First-principles data

nitrogen incorporated in place of oxygen in an amorphous oxide of In, Ga and Zn in the atomic ratio 1:2:1, O site originally coordinated by three Zn (1.93, 1.94, 2.01 Å) and one Ga (2.02 Å), EF at the CBM, referenced to ½N2 and ½O2 by HSE06 (relaxed in HSE06) (remark: a learned potential made the glass; not checked against measurements, and a related check on crystals missed; one site in one model) => E_f (q = +1) 5.96 eV, E_f (q = 0) 4.96 eV, E_f (q = -1) 4.11 eV
4H-SiC, substitutional gold impurity at the carbon site, 4H, hexagonal carbon site, +1 charge state, defect density 1e20 cm⁻³, electron-phonon scattering neglected by PBEsol (partly with r2SCAN force constants) + T-matrix and Boltzmann transport (remark: the same calculation in r2SCAN missed its lab check on dopants that give free carriers; the defect's scattering is probably a little low; from a small supercell, whose images affect the defect strongly) => mean defect scattering rate of 2 THz phonons 27 ns⁻¹, mean defect scattering rate of 3 THz phonons 370 ns⁻¹, mean defect scattering rate of 4 THz phonons 68 ns⁻¹, mean defect scattering rate of 6 THz phonons 220 ns⁻¹, mean defect scattering rate of 8 THz phonons 180 ns⁻¹, mean defect scattering rate of 12 THz phonons 160 ns⁻¹